DFT results

BAs (boron monoarsenide) [#216], in shear on (111) along [1-10], other stresses relaxed
functional: r²SCAN
separation of the boron–arsenic neighbours most extended by the load when sheared to 38.5% strain: 2.308 Å